When the point defect C_i in 2H-molybdenum(IV) selenide is calculated with r2SCAN+rVV10 with HSE06 band edges (remark: a lower state may be missing), the (0/-) charge transition level above the VBM is 0.78 eV and the (0/-) charge transition level below the CBM is 0.62 eV.